Crystal & Space group & Method & Formation energy [eV atom⁻¹] \\
\hline
AgZnInSe$_3$ & #8 & hybrid DFT (HSE06) & -0.64 \\